Calculated properties

Task: estimate the r²SCAN result for Ba8AuGe2 (barium gold germanide) in C2/m, No. 12.
Answer: formation energy from the elements -0.44 eV/atom